Formula & Space group & Case & Theory & Remark & Surface formation energy [J m⁻²] \\
\hline
PtRu$_6$ & No. 166 & (11-20) surface, 6.7 Å thick layer & PET-OMAD-S (machine-learned potential) & - & 2.99 \\
AlGaAu$_2$Ba & No. 119 & (100) surface, 8.9 Å thick layer & SG4 & doubtful: it includes the strain energy of another functional's geometry & 0.91 \\